DFT results

praseodymium oxychloride (P4/nmm) (biaxially strained by +3% in the (001) plane) was studied in DFT-LDA, where its theoretical electronic band gap equals 0.00 eV.